Calculated properties

Compound	Space group	System	Functional	Remark	Result
SiHCl3 adsorbed on bare bixbyite In2O3(111)	-	coverage 0.56 per nm², intact	r²SCAN+rVV10	at best metastable, as a reacted form is lower in r2SCAN+rVV10	shortest bond from adsorbate Cl to surface In 2.62 Å; shortest bond from adsorbate Si to surface O 1.76 Å; largest change in Si-Cl bond length on adsorption 0.191 Å; largest change in Si-H bond length on adsorption 0.007 Å
beta-gallia	-	iron–beryllium complex (Fe_Ga–Be_Ga), charge -1, spin 5/2, on the Ga site with 4 O at a mean 1.84 Å and the Ga site with 6 O at a mean 2.00 Å, about C1 symmetry, nucleus: O with 3 Ga at 1.86 to 2.08 Å and 1 Fe at 2.07 Å, 2.07 Å from the atom with the most spin	HSE	-	isotropic ¹⁷O hyperfine coupling a -9.83 MHz; axial ¹⁷O hyperfine coupling b (A∥ = a + 2b) -2.78 MHz; quadrupole coupling eQVzz/h of ¹⁷O -2.58 MHz; field-gradient asymmetry η 0.35; net spin on the atom (in its Voronoi cell) 0.080 electrons; net s spin on the atom (in its PAW sphere) 0.006 electrons
initially bare Si(111), with adatoms and rest atoms (2×2), after adsorbing 5.9 HBr per nm²	-	removal of one surface atom as SiHBr2(g), 1.53 nm² cell	RPBE//r²SCAN+rVV10	not checked against measurements; a rebuilt layer, which a real surface needn't reach; an upper bound	removal energy (at the easiest site found, with any ligands taken from the surface) 1.92 eV
hexagonal La2O3	P-3m1	Y on La's site next to interstitial H, charge +1, atom: Y with 6 O at 2.17 to 2.55 Å and 1 H at 2.42 Å, part of the defect	PBEsol ΔSCF on r²SCAN geometries	such values missed their lab check, which had only other elements	core-level Y 3d binding-energy shift (relative to Y on La's site at charge 0) -0.08 eV
third transition state in the aqueous cleavage of the Si-C bond of SiF3-CH2F (a cluster model of a low-k film, as made or after a plasma) by HF2⁻	-	3 further explicit waters, etchant at 1 mol/L, associative path; at this point: Si-C breaks and 2 H transfers	ωB97M-V/SMD//B3LYP-D4	-	Si-C Wiberg bond order (bond to the leaving group) 0.32; intrinsic atomic orbital charge on the central Si 1.98 e; intrinsic atomic orbital charge on the leaving C -0.40 e
reaction SiH(CH3)3* → SiH(CH3)2* + CH3* on Ir(111) precovered with 2.5 Me-amd per nm²	-	1.61 nm² cell, Me-amd: N,N'-dimethylacetamidinate	harmonic transition-state theory on r²SCAN+rVV10//rev-vdW-DF2	the same calculation in rev-vdW-DF2 missed its lab check on clean surfaces' barriers; may be too fast, as any rise to the separated fragments isn't counted	log10 of the forward rate constant in s⁻¹ (200 °C) -8.4; log10 of the forward rate constant in s⁻¹ (300 °C) -5.0; log10 of the forward rate constant in s⁻¹ (400 °C) -2.6; log10 of the reaction probability per collision from the gas (300 °C, if the layer doesn't block it) -16.0
the aqueous cleavage of the Si-N bond of Si(NH2)(OH)2-NH2 (a cluster model of silicon nitride) by H3PO4	-	3 further explicit waters, etchant at 1 mol/L, associative path	ωB97M-V/C-PCM//B3LYP-D4	this method missed its lab check; in ωB97M-V/SMD it lies below a neighboring minimum, so is no barrier from that side	Gibbs energy of the second transition state relative to the separated reactants (H transfer, 25 °C) -26.7 kJ/mol
In-Ga-Zn oxide (amorphous, 1:2:1 metal atomic ratio)	-	Ga atom (bonded to 4 O at 1.81 to 1.91 Å), no defects, quench #5	HSE06 on r²SCAN geometries	such values missed their lab check; a learned potential made the glass	quadrupole coupling C_Q of ⁷¹Ga 12.6 MHz
electron-induced heterolytic cleavage GeCl3(O2CH) → GeCl2(O2CH)⁺ + Cl⁻ in the gas phase	-	-	CCSD(T)//ωB97X-D3(BJ)	not checked against measurements	thermochemical threshold energy at 0 K 7.86 eV
In-Ga-Zn oxide (amorphous, 1:4:1 metal atomic ratio)	-	In atom (bonded to 5 O; to 6 O without the defect; 2.33 Å from the defect) at an O vacancy (charge 0; the missing O was bonded to 1 In, 2 Ga and 1 Zn; nearest metals Ga at 1.5 Å, Zn at 1.7 Å, Ga at 2.3 Å, In at 2.3 Å and Ga at 3.5 Å)	r²SCAN	such values missed their lab check, which had only other elements; a learned potential made the glass	quadrupole coupling C_Q of ¹¹⁵In 127 MHz; field-gradient asymmetry η 0.30
In-Ga-Zn oxide (amorphous, 2:3:1 metal atomic ratio)	-	H atom (neighbours Ga at 1.62 Å (which has 3 O), In at 2.42 Å (5 O); nearest O at 2.85 and 2.86 Å) at an O vacancy holding one H (charge +1; as H on metal; the missing O was bonded to 2 In and 2 Ga; nearest metals Ga at 1.9 Å, In at 2.3 Å, Ga at 2.5 Å, In at 2.8 Å and Ga at 3.6 Å)	HSE06 on r²SCAN geometries	such values missed their lab check, which had only other elements; a learned potential made the glass	quadrupole coupling C_Q of ²H 0.068 MHz; field-gradient asymmetry η 0.04
gaseous Te(NH2)(NEtMe)	-	name: amido(ethylmethylamido)tellurium	G0W0@ωB97X-D3(BJ)//ωB97X-D3(BJ)	-	binding energy of occupied level 1 (counted from the highest, with levels of like energy grouped) 7.9 eV